Formula & Space group & System & Functional & Remark & Result \\
\hline
amorphous indium gallium zinc oxide with an atomic ratio of In:Ga:Zn = 2:1:2 & - & In atom (neighbours O at 2.00, 2.05, 2.13 and 2.18 Å; nearest metal Zn at 3.15 Å; 2.49 Å from the defect) at an O vacancy (charge +1; the missing O was bonded to 1 In and 3 Zn; nearest metals Zn at 1.5 Å, Zn at 2.1 Å, In at 2.5 Å, Zn at 3.5 Å and Ga at 3.6 Å) & LAK on r2SCAN geometries & not checked against measurements; a learned potential made the glass; it may ionize in a larger cell; the isotropic part lacks core polarization; this form is never the stable one in HSE06 & isotropic ¹¹⁵In HFCC 262 MHz; weakest principal hyperfine coupling to the indium-115 nucleus 241 MHz; intermediate-magnitude principal value of the ¹¹⁵In hyperfine tensor 246 MHz; ¹¹⁵In HFCC (largest-magnitude principal component) 299 MHz \\
amorphous InGaZnO4 of low density (4.75 g/cm³) & - & Ga atom (neighbours O at 1.82, 1.83, 1.86 and 1.92 Å; nearest metal In at 2.97 Å; 4.2 Å from the defect) at an O vacancy (charge +1; the missing O was bonded to 1 In, 1 Ga and 1 Zn; nearest metals In at 1.7 Å, Zn at 1.9 Å, Ga at 2.7 Å, Zn at 2.9 Å and Zn at 3.6 Å) & HSE06 on r2SCAN geometries & not checked against measurements; a learned potential made the glass; this method's Ga and In couplings were 30 to 70% too small in two measured radicals; the isotropic part lacks core polarization; this form is never the stable one in HSE06 & ⁶⁹Ga isotropic hyperfine coupling constant 82.0 MHz; principal value of A(⁶⁹Ga) with the smallest magnitude 78.0 MHz; intermediate-magnitude principal component of the gallium-69 hyperfine interaction 78.3 MHz; largest-magnitude principal value of the ⁶⁹Ga hyperfine tensor 89.6 MHz \\
cubic scandium trialuminide (Al$_{3}$Sc) & Pm-3m, cubic & H$_{i}$ defect, alternative low-energy site, H coordinated by 6 Al, 2.04 Å from the nearest ideal Al position & RPBE on rescaled r2SCAN geometries & not checked against measurements & energy relative to the most stable r2SCAN site (H with 2 Al and 2 Sc neighbors) excluding zero-point energy 0.29 eV \\
the aqueous cleavage of the As-O bond of As(OH)2-OAs(OH)2 (a cluster model of the native oxide of a III-V compound of As) by OH⁻ & - & 3 further explicit waters, etchant at 1 mol/L, associative path & ωB97M-V/SMD//B3LYP-D4 & this method missed its lab check & E$_{el}$(reactant complex) − E$_{el}$(separated reactants) -81.1 kJ/mol; ΔE‡_el (separated reactants → TS1, As-O bond formation) -33.6 kJ/mol; ΔE$_{elec}$ of the intermediate (adduct) vs. separated reactants -26.7 kJ/mol; ΔE(TS2, As–O cleavage) relative to separated reactants -28.0 kJ/mol; electronic energy of the product complex relative to the isolated reactants -83.4 kJ/mol \\
clean Cu(111) surface & - & reaction Hf(NMe2)4 → Hf(NMe2)3* + NMe2* (Hf(NMe2)4 = tetrakis(dimethylamido)hafnium) at a full inhibitor layer of thiophene (bound by thiophene → C4H3S* + ½ H2; 4.7 per nm²), less one molecule per cell,, at a gas pressure of 10 Pa, in a 1.48 nm² simulation cell & transition-state theory on rev-vdW-DF2//r2SCAN+rVV10 & not checked against measurements; a surface atom is drawn up, over an unknown barrier; an unconfirmed saddle; the inhibitors move aside, over an unknown barrier; with estimated vibrations & decadic logarithm of the rate coefficient in s⁻¹ for reaction out of the adsorbed state at 250 °C -10.3 \\
Si(111) terminated with 1 ML Cl (one per top Si atom) and carrying an extra 1.7 Cl/nm² & - & removal of one surface atom as SiCl(g), 1.15 nm² supercell & HSE06//r2SCAN+rVV10 & not checked against measurements; a rebuilt layer, which a real surface needn't reach; an upper bound; its electronic state is in doubt & E$_{rem}$, lowest value among the sites found, any ligands sourced from the surface 5.14 eV \\
α-alumina & - & (C$_{Al}$ + V$_{Al}$) complex, charge +2, spin 2, about C1 symmetry, nucleus: O with 4 Al at 1.87 to 1.99 Å, 6.24 Å from the atom with the most spin & HSE06 & the ground state is unsure & isotropic hyperfine interaction with the oxygen-17 nucleus -6.67 MHz; uniaxial hyperfine constant b of the oxygen-17 nucleus (A∥ = a + 2b) -5.86 MHz; oxygen-17 quadrupole coupling constant (QCC) 3.22 MHz; quadrupolar asymmetry parameter η$_{Q}$ 0.62; Voronoi spin population of the atom 0.133 electrons; net s-electron spin within the atom's projector augmented-wave sphere 0.004 electrons \\
gas-phase reaction SeMe2 + H2O → SeMe(OH) + CH4 & - & - & transition-state theory on r2SCAN-D4//PBE0-D3(BJ) & not checked against measurements; the barrier from the reactants' complex may be much higher & common logarithm of the pseudo-unimolecular rate constant in s⁻¹ at 200 °C with the co-reactant at 100 Pa -32.2; common logarithm of the pseudo-unimolecular rate constant in s⁻¹ at 300 °C with the co-reactant at 100 Pa -26.0; common logarithm of the pseudo-unimolecular rate constant in s⁻¹ at 400 °C with the co-reactant at 100 Pa -21.6 \\
Ir on Ti's site in amorphous Ru50Ti50 & - & mean over sites & PBEsol on r2SCAN geometries & not checked against measurements; a learned potential made the glass; only 1 site gave a value & substitution energy with bulk Ir and bulk Ti as reference states 0.27 eV \\
pristine NiAl(110) & - & MoO2Cl2 adsorbed, at a gas pressure of 10 Pa, in a 0.92 nm² simulation cell & transition-state theory on rev-vdW-DF2//r2SCAN+rVV10 & not checked against measurements; a structure isn't fully relaxed & lg θ$_{eq}$ for molecular adsorption at 250 °C, with no reactions considered 0.0 \\
AlH(CH3)2* + RuF5* → AlH(CH3)2F* + RuF4* on RuAl(100) (Al termination) & - & - & RPBE//rev-vdW-DF2 & - & E$_{TS}$ − E$_{IS}$, with the reactants adsorbed separately as the initial state 0.62 eV \\
clean CoSi$_{2}$(111) surface terminated by a Si-Co-Si trilayer & - & etch step HBr(g) → Br (on 1 Co and 1 Si) + H (on 1 Co and 1 Si) (HBr breaking its H-Br bond), 1.10 nm² supercell & transition-state theory on RPBE//r2SCAN+rVV10 & not checked against measurements & log10 of the pseudo-first-order rate constant in s⁻¹ per free site, from the gas at 1 Torr and 250 °C 0.4; log10 of the pseudo-first-order rate constant in s⁻¹ per free site, from the gas at 1 Torr and 600 °C 1.6 \\
orthorhombic Pca2_1 Hf$_{0.5}$Zr$_{0.5}$O$_{2}$ with La and Ti on 6.25% and 3.12% of the cation sites and compensating V_O on 1.56% of the O sites & - & stress-free, Zr$_{15}$Hf$_{14}$La$_{2}$TiO$_{63}$ SQS supercell, one configuration & r2SCAN+rVV10 & - & volume per cation site 34.04 Å³; mean polar displacement of the anions from their fluorite sites 0.273 angstrom \\
Ru_4 on bare β-Mo$_{2}$N-type tetragonal W$_{2}$N(001) & - & - & PBEsol & the surface is metastable, as it has a lower form; the same calculation in r2SCAN+rVV10 missed its lab check; reactions weren't searched for, so a lower one may exist & relative energy of the surface-bond-cleaving geometry versus the lowest-lying intact geometry -2.62 eV \\
orthorhombic ScPtZn & Cmcm, orthorhombic & r2SCAN-relaxed structure, a < c < b & PBEsol & - & specific Sharvin conductance, (001) plane 0.563 ×10¹⁵ S/m²; specific Sharvin conductance, (100) plane 0.673 ×10¹⁵ S/m²; specific Sharvin conductance, (010) plane 0.463 ×10¹⁵ S/m²; specific Sharvin conductance, (110) plane 0.652 ×10¹⁵ S/m²; specific Sharvin conductance, (101) plane 0.623 ×10¹⁵ S/m²; specific Sharvin conductance, (011) plane 0.524 ×10¹⁵ S/m² \\
polar Pca2_1 Hf$_{0.5}$Zr$_{0.5}$O$_{2}$(111) slab between the (0001) faces of two ruthenium electrodes shorted together & - & 6 cation planes thick, ordered alloy, at +1% biaxial strain, hcp Ru strained to fit the film, abrupt single-domain model, polarization counted from cubic fluorite, planes counted from the interface that the polarization points away from & r2SCAN+rVV10 & not checked against measurements & N(E$_{F}$) in cation plane 1 0.099 per eV per cation; N(E$_{F}$) in cation plane 2 0.0059 per eV per cation; N(E$_{F}$) in cation plane 3 0.00028 per eV per cation; N(E$_{F}$) in cation plane 4 0.00037 per eV per cation; N(E$_{F}$) in cation plane 5 0.0068 per eV per cation; N(E$_{F}$) in cation plane 6 0.13 per eV per cation \\